With RPBE//rev-vdW-DF2, we obtain for ligand dissociation Ir(CH3C(O)CHC(CH2)O)(CO)2* → Ir(CO)2* + CH3C(O)CHC(CH2)O* on the (100) facet of Ir (remark: this method puts whole depositions too far uphill) a ΔE_rxn (species adsorbed separately) of -0.25 eV.